Simulation summary

Compound; Space group; Functional; Result
CrPd3Pt4; I4/mmm; r2SCAN; "mean atoms-in-molecules (AIM) basin volume for Cr 9.5 Å³; mean atoms-in-molecules (AIM) basin volume for Pd 14.2 Å³; mean atoms-in-molecules (AIM) basin volume for Pt 16.8 Å³"
AgMn2Se4; Fd-3m; r2SCAN; "mean atoms-in-molecules (AIM) basin volume for Ag 22.8 Å³; mean atoms-in-molecules (AIM) basin volume for Mn 11.1 Å³; mean atoms-in-molecules (AIM) basin volume for Se 27.6 Å³"
Rb3La3PaS8; R-3m; r2SCAN+rVV10; "mean atoms-in-molecules (AIM) basin volume for Rb 28.8 Å³; mean atoms-in-molecules (AIM) basin volume for La 21.7 Å³; mean atoms-in-molecules (AIM) basin volume for Pa 20.5 Å³; mean atoms-in-molecules (AIM) basin volume for S 35.6 Å³"
K3In4Br8; C2/m; r2SCAN+rVV10; "mean atoms-in-molecules (AIM) basin volume for K 22.0 Å³; mean atoms-in-molecules (AIM) basin volume for In 29.3 Å³; mean atoms-in-molecules (AIM) basin volume for Br 41.9 Å³"
Co3(N2H4)2(N3)6; P21/c; r2SCAN; "mean atoms-in-molecules (AIM) basin volume for Co 9.4 Å³; mean atoms-in-molecules (AIM) basin volume for N 13.2 Å³; mean atoms-in-molecules (AIM) basin volume for H 3.3 Å³"
Cs2RuCl5F; I4mm; r2SCAN+rVV10; "mean atoms-in-molecules (AIM) basin volume for Cs 35.6 Å³; mean atoms-in-molecules (AIM) basin volume for Ru 12.1 Å³; mean atoms-in-molecules (AIM) basin volume for Cl 29.5 Å³; mean atoms-in-molecules (AIM) basin volume for F 17.9 Å³"
Fr5AgSb2; R-3m; r2SCAN+rVV10; "mean atoms-in-molecules (AIM) basin volume for Fr 45.4 Å³; mean atoms-in-molecules (AIM) basin volume for Ag 33.2 Å³; mean atoms-in-molecules (AIM) basin volume for Sb 57.9 Å³"
YbCr2Al20; Fd-3m; r2SCAN; "mean atoms-in-molecules (AIM) basin volume for Yb 15.8 Å³; mean atoms-in-molecules (AIM) basin volume for Cr 19.1 Å³; mean atoms-in-molecules (AIM) basin volume for Al 15.7 Å³"